Cu9Se8 (R3m) by DFT-r2SCAN → ρλ product along the least favorable axis 20.1 ×10⁻¹⁶ Ω m²
YScO₂Se (P2₁/m) by DFT-r2SCAN → average electron effective mass 0.80 m_0
Ba₄ZnPu₃O₁₂ (P1̄) by DFT-r2SCAN → electron DOS effective mass 25 m_0, CB effective density of states at 300 K 3.1e+21 cm⁻³, energy difference from the first conduction band to the next with the same spin 0.00 eV, valence band DOS mass 21 m_0, effective valence band density of states (300 K) 2.4e+21 cm⁻³, VB1–VB2 splitting in the spin channel of the VBM 0.00 eV
Na₂Bi₂US₆ (C2/m) by r2SCAN+rVV10 shifted to the HSE06 gap → calculated offset of the absorption onset above the band gap 0.11 eV, E_onset (direct absorption, α = 10/μm) 4.32 eV, absorption coefficient at 589 nm from direct transitions 0.00 per μm, ideal PCE at 0.5 μm absorber thickness (direct transitions only) 4.5 %